Calculated properties

## tetragonal zirconium oxide sulfide in P4/nmm, biaxial ε_∥ = -0.75%, (001) plane
DFT-PBE results
remark: doubtful
static ε_r: 22

## W2S3Se in P3m1
PBE+D3(BJ) results
static ε_r: 12

## Ag₂Cs₃KSb₂ in Pm
DFT-PBE results
remark: doubtful
static ε_r: 13

## AuO₂Y in P6₃/mmc
DFT-PBE results
static ε_r: 12

## AgNa₃S₂ in Ibam, ε_biax = +1% in the (001) plane, all other strains zero
DFT-PBEsol results
static ε_r: 7

## Li₈O₆Pt in R-3
DFT-PBEsol results
static ε_r: 10

## tetragonal lead titanium oxide in P4mm, biaxial ε_∥ = +0.8%, (001) plane
DFT-PBEsol results
static ε_r: 125
lab value: unstrained PbTiO3 (P4mm): static permittivity = 200 (ceramic, approximate)

## O₆SnSr₂Ti in Fm-3m
DFT-PBEsol results
static ε_r: 49